Simulation summary

[HISS] Ru₃Nb₂Ti (space group P4/mmm), (101) facet, film thickness 11.6 Å: electron work function = 4.09 eV
[r2SCAN+D3(BJ)-ATM] Cd₂Sr (space group Imma), (110) facet, film thickness 4.3 Å: electron work function = 2.85 eV
[DFT (PBEsol)] In₂IrLa (space group Cmcm), (010) facet, film thickness 10.2 Å: electron work function = 3.22 eV
[r2SCAN+SOC] La2YRhPd2Sn3 (space group Amm2), (010) surface, 13.1 Å film: electron work function = 2.64 eV
[r2SCAN meta-GGA] Ag2Cu5 (space group I4/mmm), (001) surface, 11.9 Å film: electron work function = 4.23 eV
[DFT (PBEsol)] HoNi2B2C (space group I4/mmm), (100) surface, 5.2 Å film: electron work function = 4.06 eV
[vdW-DF-cx] PdLaGeP (space group P4/nmm), (100) facet, film thickness 12.5 Å: electron work function = 3.59 eV
[r2SCAN+SOC] Y₂Sb (space group P4/nmm), (100) facet, film thickness 11.0 Å: electron work function = 3.34 eV
[DFT (PBEsol)] In₃Ir₂ (space group P-3m1), (0001) facet, film thickness 22.0 Å: electron work function = 4.32 eV
[vdW-DF-cx] Ti₆O (space group Cmmm), (010) facet, film thickness 8.1 Å: electron work function = 2.88 eV
[DFT-LDA] ScSbSe, (110) slab, roughly 11 angstroms thick, using the ordered phase's crystallographic axes, outermost scandium atoms replaced by indium: electron work function = 4.04 eV
[WC] Ga₃RuY₃Ge₂ (space group P-62m), (10-10) facet, film thickness 17.9 Å: electron work function = 2.83 eV
[DFT (PBEsol)] AlAg₅La₆, (010) slab, t_film ≈ 8 Å, surface ∥ parent {110}_cubic: electron work function = 3.08 eV
[DFT (PBEsol)] MnCaSb₂ (space group P4/nmm), (101) facet, film thickness 7.9 Å (remark: not the ground state): electron work function = 3.91 eV
[HSE06 hybrid DFT] InAuMgCa (space group C2/m), (110) facet, film thickness 4.1 Å: electron work function = 2.96 eV
[rev-vdW-DF2] RhV (space group Cmmm), (100) facet, film thickness 17.3 Å: electron work function = 4.77 eV